Computed values

Task: estimate the r²SCAN result for Pt6BBi2 [C2/m].
Answer: ε_2^inter(0.5 eV) 81, ε_2^inter(0.75 eV) 50, ε_2^inter(1 eV) 38, ε_2^inter(1.25 eV) 35, ε_2^inter(1.5 eV) 37 and ε_2^inter(2 eV) 30

Task: estimate the r2SCAN+rVV10 result for Gd3SiI3 [I4_132].
Answer: gadolinium 5d occupation number per atom 2.2, gadolinium 5d band centre (filled states only, Fermi level at zero) -3.04 eV, gadolinium 4f occupation number per atom 7.0, gadolinium 4f band centre (filled states only, Fermi level at zero) -6.15 eV, silicon 3p occupation number per atom 3.1 and silicon 3p band centre (filled states only, Fermi level at zero) -2.15 eV

Q: What does r²SCAN give for Ni7Zn2Ga3 [Fmmm]?
A: The ΔE_f is -0.31 eV atom⁻¹.

Q: What does r²SCAN give for CaAlB14 [Imma]?
A: The Bader partial charge averaged over Ca sites is 1.39 e, the Bader partial charge averaged over Al sites is 2.39 e and the Bader partial charge averaged over B sites is -0.27 e.

Q: What does r²SCAN give for Ni3InSnS2 [R-3m]?
A: The mean atomic volume is 16.0 Å³/atom.

Q: What does r2SCAN+rVV10 give for CsRbSnS3 [C2/m]?
A: The magnitude of e²qQ/h at the Rb site is 6.00 MHz, the highest-frequency Rb NQR line is 3.23 MHz, the principal EFG component V_zz at the Sn site is -14.6 ×10²¹ V/m² and the η_Q(Sn) is 0.90.

Task: estimate the r²SCAN result for Ca5As2OS [Cmc2_1].
Answer: mean atomic volume 23.2 Å³/atom

Q: What does r2SCAN+rVV10 give for CsCeP2S6 [P2_1/c]?
A: The principal EFG component V_zz at the Cs site is 2.60 ×10²¹ V/m², the η_Q(Cs) is 0.50, the magnitude of e²qQ/h at the Cs site is 0.216 MHz and the highest-frequency Cs NQR line is 0.045 MHz.